{"compound": "Ni₂Fe₃(100)", "space_group": "Pmna, #53", "system": "d_slab = 8.0 Å", "method": "HSE06", "E_vac − EF [eV]": 4.73}
{"compound": "Pt₂Ru(001)", "space_group": "I4/mmm, #139", "system": "d_slab = 17.5 Å", "method": "HSE06", "E_vac − EF [eV]": 5.45}
{"compound": "PtTa(110)", "space_group": "P4/nmm, #129", "system": "d_slab = 9.4 Å", "method": "SCAN+rVV10", "E_vac − EF [eV]": 4.89}
{"compound": "Sc4NiCu3", "space_group": "P4/mmm", "system": "(110) surface, 4.5 Å film", "method": "r²SCAN", "E_vac − EF [eV]": 3.38}
{"compound": "NiSnSb2", "space_group": "P3m1", "system": "(11-20) surface, 6.1 Å film", "method": "PBEsol", "E_vac − EF [eV]": 4.52}
{"compound": "BiIn₃Ba(100)", "space_group": "I4mm, #107", "system": "d_slab = 4.9 Å", "method": "HSE06", "remark": "doubtful: the cells may differ in a second way, such as a distortion that only some of them made, so their differences needn't come from the stated change", "E_vac − EF [eV]": 3.45}
{"compound": "Y₃Se₂(101̄1)", "space_group": "R3̄c, #167", "system": "d_slab = 11.3 Å", "method": "r²SCAN", "E_vac − EF [eV]": 2.99}
{"compound": "L12 InPt₃(311)", "system": "d_slab = 6.0 Å", "method": "SG4", "E_vac − EF [eV]": 4.82}
{"compound": "La3Pd2Ag", "space_group": "R-3c", "system": "(11-20) surface, 11.5 Å film", "method": "r2SCAN+D3(BJ)-ATM", "E_vac − EF [eV]": 2.48}
{"compound": "MnPt3Sb8", "space_group": "R-3", "system": "(0001) surface, 7.4 Å film", "method": "HSE06", "remark": "not the ground state", "E_vac − EF [eV]": 4.57}
{"compound": "SnZnSSe", "system": "Ga substituting for Zn in a sheet, 1 in 9", "method": "AM05", "remark": "doubtful", "E_vac − EF [eV]": 3.84}
{"compound": "AlNi₄Hf₂Mg(101̄0)", "space_group": "P3̄m1, #164", "system": "d_slab = 10.7 Å", "method": "LDA", "E_vac − EF [eV]": 3.71}
{"compound": "HfBiTe", "space_group": "R-3m", "system": "sheet, 3 layers", "method": "rev-vdW-DF2", "remark": "doubtful", "E_vac − EF [eV]": 4.79}
{"compound": "titanium aluminide(010)", "space_group": "Pmma, #51", "system": "d_slab = 17.4 Å", "method": "HSE06", "E_vac − EF [eV]": 4.02}
{"compound": "Ga₃ZnLa", "system": "film, in (100) orientation,, thickness ~9 Å, Tl replacing the outermost Ga atoms", "method": "r²SCAN", "E_vac − EF [eV]": 3.93}
{"compound": "CdZr(110)", "space_group": "P4/nmm, #129", "system": "d_slab = 6.5 Å", "method": "HSE06", "E_vac − EF [eV]": 3.65}